Simulation summary

Crystal & Symmetry & Case & Theory & Result \\
\hline
trigonal Mo$_{3}$Se$_{3}$Te$_{5}$V & P3m1 & pressurized to 1.5 GPa & rev-vdW-DF2 & atomic volume 23 A^3/atom \\
Hf3MnPd12 & P4/mmm & +3% shear strain between [001] and [110] & r²SCAN & magnetization M 0.3 Bohr magnetons per atom \\